crystal; system; method; remark; result
an extra Co atom in organosilicate glass (SiCOH) with CH2 as a quarter of its bridges; charge 0, mean over cells; DFT-r2SCAN; "the glass is a bond-switching model; an electronic state is unsure"; "Bader charge of Co at the highest-energy point of the migration path 0.62 e; total magnetic moment at the transition state of migration 3 μ_B; distance between Co and the closest neighboring atom in the activated state of migration 1.51 Å; E_strain of the glass (transition state of migration) 3.09 eV"
an extra Co atom in amorphous SiO2 of ordinary density, built by bond switching; charge +2, mean over cells' lowest sites; DFT-r2SCAN; the glass is a bond-switching model; "net Bader charge of Co 1.42 e; net spin moment 3 μ_B"